Computed values

r2SCAN with HSE06 band edges run on Sr3WN4 [Pmn2_1], N-site C, 4b site (0.2, 0.69, 0.55) (remark: further charges may be stable) finished: PL FWHM (300 K, hole capture, initial charge -1) = 0.42 eV
r2SCAN with HSE06 band edges run on Ca2Ge3O8 [C2/m], O vacancy, site 8j at 0.1 0.22 0.89 (remark: further charges may be stable) finished: PL FWHM (300 K, hole capture, initial charge 0) = 0.72 eV